- Pb2SrRaO6 [No. 26]: hybrid DFT (HSE06) calculated band gap 0.88 eV